DFT results

DD-RSH-CAM run on 4H-SiC in P63mc, K on C's site, on the 2b site with 4 Si neighbours at a mean 1.88 Å (remark: a lower state may be missing) finished: zero phonon line (electron capture at charge +2) = 1.73 eV, relaxation energy (electron capture at charge +2) = 0.21 eV, mean phonon energy (electron capture at charge +2) = 85 meV, lower bound on the Huang Rhys factor (electron capture at charge +2) = 2.5, classical barrier to nonradiative capture (electron capture at charge +2) = 2.75 eV, emission peak if radiative (electron capture at charge +2) = 1.52 eV
r2SCAN+rVV10 with HSE06 band edges run on orthorhombic GeAsSe in Pnna, hydrogen atom occupying a selenium lattice site (H_Se) (remark: this method missed its lab check on levels) finished: zero phonon line (hole capture at charge -1) = 1.26 eV, relaxation energy (hole capture at charge -1) = 0.25 eV, mean phonon energy (hole capture at charge -1) = 37 meV, classical barrier to nonradiative capture (hole capture at charge -1) = 1.03 eV, emission width at 300 K (hole capture at charge -1) = 0.29 eV
r2SCAN with HSE06 band edges run on cubic strontium titanium oxide, chromium atom occupying a strontium lattice site (Cr_Sr) (remark: this method missed its lab check on levels) finished: zero phonon line (electron capture at charge +3) = 1.93 eV, relaxation energy (electron capture at charge +3) = 1.86 eV
HSE06 run on cubic yttrium(III) oxide, ruthenium atom occupying an yttrium lattice site (Ru_Y), site 8a, first coordination shell 6 × O, average site–O distance 2.28 Å finished: zero phonon line (hole capture at charge 0) = 2.88 eV, relaxation energy (hole capture at charge 0) = 0.98 eV, mean phonon energy (hole capture at charge 0) = 65 meV, lower bound on the Huang Rhys factor (hole capture at charge 0) = 15.0, classical barrier to nonradiative capture (hole capture at charge 0) = 0.92 eV, emission peak if radiative (hole capture at charge 0) = 1.90 eV
HSE06 run on rhombohedral molybdenum(IV) sulfide, boron atom occupying a molybdenum lattice site (B_Mo) (remark: not checked against measurements) finished: zero phonon line (electron capture at charge 0) = 1.11 eV, relaxation energy (electron capture at charge 0) = 0.09 eV, mean phonon energy (electron capture at charge 0) = 29 meV, lower bound on the Huang Rhys factor (electron capture at charge 0) = 3.0, classical barrier to nonradiative capture (electron capture at charge 0) = 2.95 eV, emission peak if radiative (electron capture at charge 0) = 1.02 eV
HSE06 run on monoclinic ordered In0.125Al0.875N in Cm, ruthenium atom occupying an indium lattice site (Ru_In), atomically ordered alloy finished: zero phonon line (hole capture at charge 0) = 2.84 eV, relaxation energy (hole capture at charge 0) = 0.66 eV, mean phonon energy (hole capture at charge 0) = 81 meV, lower bound on the Huang Rhys factor (hole capture at charge 0) = 8.1, classical barrier to nonradiative capture (hole capture at charge 0) = 1.80 eV, emission peak if radiative (hole capture at charge 0) = 2.18 eV
HSE06 run on rhombohedral yttrium oxide fluoride in R-3m, sulfur atom occupying an oxygen lattice site (S_O) (remark: a charge may not be stable; the carriers may be the host's own) finished: zero phonon line (hole capture at charge -1) = 6.05 eV, relaxation energy (hole capture at charge -1) = 1.08 eV, mean phonon energy (hole capture at charge -1) = 59 meV, lower bound on the Huang Rhys factor (hole capture at charge -1) = 18.3, classical barrier to nonradiative capture (hole capture at charge -1) = 5.75 eV, emission peak if radiative (hole capture at charge -1) = 4.98 eV
r2SCAN with HSE06 band edges run on α-aluminium oxide in R-3c, tungsten interstitial (W_i) (remark: a lower state may be missing; an unsure finite-size correction; the guest may have taken a host atom's site) finished: zero phonon line (hole capture at charge +2) = 4.60 eV, relaxation energy (hole capture at charge +2) = 2.92 eV, emission width at 300 K (hole capture at charge +2) = 1.05 eV
r2SCAN with HSE06 band edges run on c-boron nitride, hydrogen atom occupying a nitrogen lattice site (H_N) finished: zero phonon line (hole capture at charge +1) = 3.18 eV, relaxation energy (hole capture at charge +1) = 1.01 eV, mean phonon energy (hole capture at charge +1) = 163 meV, lower bound on the Huang Rhys factor (hole capture at charge +1) = 6.2, classical barrier to nonradiative capture (hole capture at charge +1) = 1.17 eV, emission width at 300 K (hole capture at charge +1) = 0.96 eV
r2SCAN with HSE06 band edges run on alpha-Si3N4 in P31c, interstitial B (remark: a lower state may be missing) finished: zero phonon line (hole capture at charge -1) = 3.53 eV, relaxation energy (hole capture at charge -1) = 0.78 eV, emission width at 300 K (hole capture at charge -1) = 0.72 eV
DD-RSH-CAM run on polar orthorhombic zirconium oxide, chromium atom occupying a zirconium lattice site (Cr_Zr) (remark: this method missed its lab check on levels) finished: zero phonon line (hole capture at charge -2) = 4.67 eV, relaxation energy (hole capture at charge -2) = 1.54 eV, mean phonon energy (hole capture at charge -2) = 59 meV, lower bound on the Huang Rhys factor (hole capture at charge -2) = 26.3, classical barrier to nonradiative capture (hole capture at charge -2) = 1.58 eV, emission peak if radiative (hole capture at charge -2) = 3.13 eV
HSE06 run on monoclinic ordered Sc0.125Al0.875N in Cm, cobalt interstitial (Co_i), atomically ordered alloy (remark: a lower state may be missing; this method missed its lab check on levels) finished: zero phonon line (electron capture at charge +2) = 3.43 eV, relaxation energy (electron capture at charge +2) = 0.81 eV, mean phonon energy (electron capture at charge +2) = 84 meV, lower bound on the Huang Rhys factor (electron capture at charge +2) = 9.6, classical barrier to nonradiative capture (electron capture at charge +2) = 2.11 eV, emission peak if radiative (electron capture at charge +2) = 2.62 eV
HSE06 run on orthorhombic ordered Hf0.5Zr0.5O2 in Cmmm, aluminum interstitial (Al_i) (remark: a lower state may be missing; this method missed its lab check on levels) finished: zero phonon line (hole capture at charge +2) = 4.91 eV, relaxation energy (hole capture at charge +2) = 0.96 eV, mean phonon energy (hole capture at charge +2) = 74 meV, lower bound on the Huang Rhys factor (hole capture at charge +2) = 13.0, classical barrier to nonradiative capture (hole capture at charge +2) = 4.06 eV, emission peak if radiative (hole capture at charge +2) = 3.95 eV
HSE06 run on bromellite (beryllia), sulfur atom occupying an oxygen lattice site (S_O) (remark: a charge may not be stable) finished: zero phonon line (electron capture at charge +1) = 8.03 eV, relaxation energy (electron capture at charge +1) = 1.44 eV, mean phonon energy (electron capture at charge +1) = 94 meV, lower bound on the Huang Rhys factor (electron capture at charge +1) = 15.4, classical barrier to nonradiative capture (electron capture at charge +1) = 7.53 eV, emission peak if radiative (electron capture at charge +1) = 6.59 eV
HSE06 run on baddeleyite-type hafnium dioxide, chromium interstitial (Cr_i) (remark: a lower state may be missing; this method missed its lab check on levels) finished: zero phonon line (electron capture at charge +3) = 3.68 eV, relaxation energy (electron capture at charge +3) = 1.49 eV, mean phonon energy (electron capture at charge +3) = 58 meV, lower bound on the Huang Rhys factor (electron capture at charge +3) = 25.8, classical barrier to nonradiative capture (electron capture at charge +3) = 0.81 eV, emission peak if radiative (electron capture at charge +3) = 2.19 eV
r2SCAN with HSE06 band edges run on GaAl7N8 in Cm, Cr on Ga's site, an ordered alloy (remark: this method missed its lab check on levels) finished: zero phonon line (hole capture at charge 0) = 2.83 eV, relaxation energy (hole capture at charge 0) = 0.76 eV, mean phonon energy (hole capture at charge 0) = 82 meV, lower bound on the Huang Rhys factor (hole capture at charge 0) = 9.2, classical barrier to nonradiative capture (hole capture at charge 0) = 1.42 eV, emission width at 300 K (hole capture at charge 0) = 0.61 eV
r2SCAN+rVV10 with HSE06 band edges run on CdI2-type hafnium disulphide, silicon atom occupying a hafnium lattice site (Si_Hf) (remark: a charge may not be stable) finished: zero phonon line (hole capture at charge -1) = 1.56 eV, relaxation energy (hole capture at charge -1) = 0.26 eV, emission width at 300 K (hole capture at charge -1) = 0.27 eV
HSE06 run on zinc-blende ZnSe in F-43m, interstitial Ti (remark: a lower state may be missing; this method missed its lab check on levels) finished: zero phonon line (hole capture at charge +1) = 1.58 eV, relaxation energy (hole capture at charge +1) = 0.26 eV, mean phonon energy (hole capture at charge +1) = 25 meV, lower bound on the Huang Rhys factor (hole capture at charge +1) = 10.4, classical barrier to nonradiative capture (hole capture at charge +1) = 1.64 eV, emission peak if radiative (hole capture at charge +1) = 1.32 eV
r2SCAN with HSE06 band edges run on zincblende Ge0.5Si0.5 in F-43m, iron interstitial (Fe_i) (remark: a lower state may be missing) finished: zero phonon line (electron capture at charge +1) = 0.76 eV, relaxation energy (electron capture at charge +1) = 0.10 eV, mean phonon energy (electron capture at charge +1) = 32 meV, lower bound on the Huang Rhys factor (electron capture at charge +1) = 3.1, classical barrier to nonradiative capture (electron capture at charge +1) = 1.14 eV, emission width at 300 K (electron capture at charge +1) = 0.18 eV
DD-RSH-CAM run on diamond cubic elemental silicon in Fd-3m, substitutional tantalum (Ta_Si) finished: zero phonon line (electron capture at charge +1) = 0.74 eV, relaxation energy (electron capture at charge +1) = 0.28 eV, mean phonon energy (electron capture at charge +1) = 18 meV, classical barrier to nonradiative capture (electron capture at charge +1) = 0.20 eV, emission peak if radiative (electron capture at charge +1) = 0.47 eV, emission width at 300 K (electron capture at charge +1) = 0.29 eV
DD-RSH-CAM run on alpha-TeO2 in P41212, P on Te's site (remark: a charge may not be stable; this method missed its lab check on levels) finished: zero phonon line (hole capture at charge -1) = 2.71 eV, relaxation energy (hole capture at charge -1) = 0.87 eV, mean phonon energy (hole capture at charge -1) = 62 meV, classical barrier to nonradiative capture (hole capture at charge -1) = 0.97 eV, emission peak if radiative (hole capture at charge -1) = 1.84 eV, emission width at 300 K (hole capture at charge -1) = 0.60 eV
r2SCAN+rVV10 with HSE06 band edges run on α-arsenic(III) selenide, ruthenium interstitial (Ru_i) (remark: a lower state may be missing; a charge may not be stable) finished: zero phonon line (electron capture at charge +1) = 1.01 eV, relaxation energy (electron capture at charge +1) = 0.62 eV
r2SCAN with HSE06 band edges run on CuAu-ordered Ga0.5Al0.5As in P-4m2, zirconium atom occupying a gallium lattice site (Zr_Ga), atomically ordered alloy (remark: this method missed its lab check on levels) finished: zero phonon line (hole capture at charge 0) = 1.23 eV, relaxation energy (hole capture at charge 0) = 0.11 eV, emission width at 300 K (hole capture at charge 0) = 0.18 eV
HSE06 run on alpha-Ga2O3 in R-3c, Na on Ga's site (remark: a charge may not be stable) finished: zero phonon line (electron capture at charge -1) = 3.37 eV, relaxation energy (electron capture at charge -1) = 1.33 eV, mean phonon energy (electron capture at charge -1) = 63 meV, lower bound on the Huang Rhys factor (electron capture at charge -1) = 21.1, classical barrier to nonradiative capture (electron capture at charge -1) = 0.78 eV, emission peak if radiative (electron capture at charge -1) = 2.04 eV
HSE06 run on anatase TiO2 in I41/amd, Pt on Ti's site (remark: a charge may not be stable) finished: zero phonon line (electron capture at charge +1) = 2.55 eV, relaxation energy (electron capture at charge +1) = 0.66 eV, mean phonon energy (electron capture at charge +1) = 86 meV, lower bound on the Huang Rhys factor (electron capture at charge +1) = 7.7, classical barrier to nonradiative capture (electron capture at charge +1) = 1.36 eV, emission peak if radiative (electron capture at charge +1) = 1.89 eV
r2SCAN with HSE06 band edges run on rhombohedral aluminum trifluoride, sulfur atom occupying a fluorine lattice site (S_F) (remark: this method missed its lab check on levels) finished: zero phonon line (hole capture at charge -1) = 6.50 eV, relaxation energy (hole capture at charge -1) = 1.47 eV, mean phonon energy (hole capture at charge -1) = 70 meV, lower bound on the Huang Rhys factor (hole capture at charge -1) = 21.0, classical barrier to nonradiative capture (hole capture at charge -1) = 4.31 eV, emission width at 300 K (hole capture at charge -1) = 0.81 eV
DD-RSH-CAM run on YAG (yttrium aluminum garnet), tungsten interstitial (W_i) (remark: a lower state may be missing; this method missed its lab check on levels) finished: zero phonon line (hole capture at charge +3) = 4.29 eV, relaxation energy (hole capture at charge +3) = 1.31 eV, mean phonon energy (hole capture at charge +3) = 87 meV, classical barrier to nonradiative capture (hole capture at charge +3) = 1.68 eV, emission peak if radiative (hole capture at charge +3) = 2.98 eV, emission width at 300 K (hole capture at charge +3) = 0.82 eV
r2SCAN with HSE06 band edges + a polaron self-interaction correction run on hexagonal gallium(III) nitride, ruthenium atom occupying a gallium lattice site (Ru_Ga) finished: zero phonon line (hole capture at charge 0) = 2.36 eV, relaxation energy (hole capture at charge 0) = 0.55 eV, mean phonon energy (hole capture at charge 0) = 71 meV, lower bound on the Huang Rhys factor (hole capture at charge 0) = 7.7, classical barrier to nonradiative capture (hole capture at charge 0) = 1.49 eV, emission width at 300 K (hole capture at charge 0) = 0.50 eV
HSE06 run on ZB gallium(III) arsenide, molybdenum atom occupying a gallium lattice site (Mo_Ga) finished: zero phonon line (hole capture at charge 0) = 0.86 eV, relaxation energy (hole capture at charge 0) = 0.25 eV, mean phonon energy (hole capture at charge 0) = 22 meV, lower bound on the Huang Rhys factor (hole capture at charge 0) = 11.5, classical barrier to nonradiative capture (hole capture at charge 0) = 0.37 eV, emission peak if radiative (hole capture at charge 0) = 0.61 eV
HSE06 run on diamond (carbon), substitutional palladium (Pd_C) finished: zero phonon line (electron capture at charge +1) = 3.03 eV, relaxation energy (electron capture at charge +1) = 0.29 eV, mean phonon energy (electron capture at charge +1) = 85 meV, lower bound on the Huang Rhys factor (electron capture at charge +1) = 3.4, classical barrier to nonradiative capture (electron capture at charge +1) = 6.43 eV, emission peak if radiative (electron capture at charge +1) = 2.74 eV
DD-RSH-CAM run on zincblende aluminium arsenide in F-43m, carbon atom occupying an aluminum lattice site (C_Al) (remark: this method missed its lab check on levels) finished: zero phonon line (hole capture at charge 0) = 1.37 eV, relaxation energy (hole capture at charge 0) = 0.22 eV, mean phonon energy (hole capture at charge 0) = 38 meV, lower bound on the Huang Rhys factor (hole capture at charge 0) = 5.8, classical barrier to nonradiative capture (hole capture at charge 0) = 1.52 eV, emission peak if radiative (hole capture at charge 0) = 1.15 eV
DD-RSH-CAM run on wurtzite aluminium nitride, hafnium atom occupying an aluminum lattice site (Hf_Al) (remark: a lower state may be missing; this method missed its lab check on levels) finished: zero phonon line (hole capture at charge 0) = 5.57 eV, relaxation energy (hole capture at charge 0) = 1.03 eV, mean phonon energy (hole capture at charge 0) = 76 meV, lower bound on the Huang Rhys factor (hole capture at charge 0) = 13.5, classical barrier to nonradiative capture (hole capture at charge 0) = 5.04 eV, emission peak if radiative (hole capture at charge 0) = 4.54 eV